First-principles data

Q: What does PET-OMat-S+D3(BJ) (machine-learned potential) give for Rb2Li2CaZnSe4 (C222) (+2.25% shear strain between [010] and [001])?
A: The energy relative to the unstrained cell is 0.350 meV/atom and the shear stress is 0.186 GPa.

Q: What does PET-OMat-S (machine-learned potential) give for monoclinic SiGeO₄ (Cc) (biaxial ε_∥ = -0.8%, (001) plane)?
A: The energy relative to the unstrained cell is 0.421 meV/atom and the mean in-plane stress, positive in tension is -0.545 GPa.

Task: estimate the rMS-RPBEl result for alpha-B (R-3m) (+0.75% uniaxial strain along [11-20]).
Answer: energy relative to the unstrained cell 0.507 meV/atom and uniaxial stress, positive in tension 3.122 GPa

Task: estimate the MACE-MPA-0+D3(BJ) (machine-learned potential) result for Zn5S2SeTe2 (R3m) (+0.5% uniaxial strain along [1-100]).
Answer: energy relative to the unstrained cell 0.108 meV/atom and uniaxial stress, positive in tension 0.290 GPa

Task: estimate the LAK result for tetragonal gallium aluminum phosphide (Ga₃AlP₄) (P4̄m2) (under biaxial strain of +1.5% in the (001) plane, other dimensions fixed).
Answer: energy relative to the unstrained cell 6.382 meV/atom and mean in-plane stress, positive in tension 2.921 GPa

Task: estimate the vdW-DF-cx result for trigonal zinc selenide (ZnSe) (P3m1) (biaxial ε_∥ = +3%, (0001) plane).
Answer: energy relative to the unstrained cell 14.20 meV/atom and mean in-plane stress, positive in tension 3.157 GPa

Task: estimate the HSE06 result for trigonal cadmium mercury telluride (CdHg₅Te₆) (P3m1) (-0.8% axial strain in the [0001] direction).
Answer: energy relative to the unstrained cell 0.332 meV/atom and uniaxial stress, positive in tension -0.386 GPa

Task: estimate the PET-OMat-S (machine-learned potential) result for B2PAs (Pmc21) (+2.4% biaxial strain in the (001) plane).
Answer: energy relative to the unstrained cell 16.98 meV/atom and mean in-plane stress, positive in tension 8.403 GPa

Task: estimate the PET-OMat-S (machine-learned potential) result for cubic HfPtNiZn intermetallic (F4̄3m) (biaxial ε_∥ = -1%, (111) plane).
Answer: energy relative to the unstrained cell 1.555 meV/atom and mean in-plane stress, positive in tension -1.435 GPa

Q: What does PBEsol+D3(BJ) give for rhombohedral beryllium zinc telluride (BeZnTe₂) (R3m) (biaxial ε_∥ = +1.2%, (0001) plane)?
A: The energy relative to the unstrained cell is 2.378 meV/atom and the mean in-plane stress, positive in tension is 1.448 GPa.

Q: What does LDA give for orthorhombic Mg₂Zn₂S₃Te (Amm2) (-3.6% axial strain in the [010] direction)?
A: The energy relative to the unstrained cell is 6.349 meV/atom and the uniaxial stress, positive in tension is -2.536 GPa.

Q: What does PBEsol give for CdZn3Se3Te (Cm) (+3% uniaxial strain along [001])?
A: The energy relative to the unstrained cell is 4.042 meV/atom and the uniaxial stress, positive in tension is 1.746 GPa.

Q: What does r2SCAN give for tetragonal Zn₂SnSiAs₄ (I4̄2m) (biaxial ε_∥ = +1.6%, (001) plane)?
A: The energy relative to the unstrained cell is 3.951 meV/atom and the mean in-plane stress, positive in tension is 1.663 GPa.

Q: What does PBEsol give for Al6As5Sb (P3m1) (+1.5% biaxial strain in the (0001) plane)?
A: The energy relative to the unstrained cell is 4.736 meV/atom and the mean in-plane stress, positive in tension is 2.110 GPa.

Q: What does r²SCAN+rVV10 give for triclinic Au₂Tl₂I₃Br₅ (P1) (under biaxial strain of +3% in the (001) plane, other dimensions fixed)?
A: The energy relative to the unstrained cell is 5.473 meV/atom and the mean in-plane stress, positive in tension is 0.760 GPa.

Task: estimate the r²SCAN+D3(BJ)-ATM result for rhombohedral Na₂SnTeO₆ (R3) (+2% axial strain in the [0001] direction).
Answer: energy relative to the unstrained cell 1.413 meV/atom and uniaxial stress, positive in tension 1.744 GPa

Q: What does LDA give for Al5PBi2Sb2 (R3m) (+1.6% biaxial strain in the (0001) plane)?
A: The energy relative to the unstrained cell is 4.935 meV/atom and the mean in-plane stress, positive in tension is 1.747 GPa.

Task: estimate the r²SCAN+D4 result for Cd5ZnSeS3Te2 (Cm) (-3% biaxial strain in the (010) plane, other dimensions held).
Answer: energy relative to the unstrained cell 19.79 meV/atom and mean in-plane stress, positive in tension -4.027 GPa

Task: estimate the r²SCAN+D3(BJ) result for cinnabar (HgS) (P3221) (+1.5% shear strain between [0001] and [1-100]).
Answer: energy relative to the unstrained cell 0.321 meV/atom and shear stress 0.287 GPa

Task: estimate the MACE-MPA-0 (machine-learned potential) result for rhombohedral Ti₂Pt₂GeSi (R3m) (biaxial ε_∥ = -2%, (0001) plane).
Answer: energy relative to the unstrained cell 11.85 meV/atom and mean in-plane stress, positive in tension -5.443 GPa

Task: estimate the SevenNet-0 (machine-learned potential) result for Be4SO3 (Amm2) (+1% biaxial strain in the (001) plane).
Answer: energy relative to the unstrained cell 1.892 meV/atom and mean in-plane stress, positive in tension 3.397 GPa

Task: estimate the r2SCAN result for BN (F-43m) (-1% uniaxial strain along [001]).
Answer: energy relative to the unstrained cell 1.401 meV/atom and uniaxial stress, positive in tension -7.610 GPa

Task: estimate the MACE-MPA-0 (machine-learned potential) result for tetragonal Ba₁₀CaLa intermetallic (I4/mmm) (under biaxial strain of +2% in the (100) plane, other dimensions fixed).
Answer: energy relative to the unstrained cell 4.296 meV/atom and mean in-plane stress, positive in tension 0.577 GPa

Task: estimate the r2SCAN result for orthorhombic strontium hafnium oxide (Sr₂HfO₄) (Pbam) (under biaxial strain of +3% in the (001) plane, other dimensions fixed).
Answer: energy relative to the unstrained cell 22.04 meV/atom and mean in-plane stress, positive in tension 7.332 GPa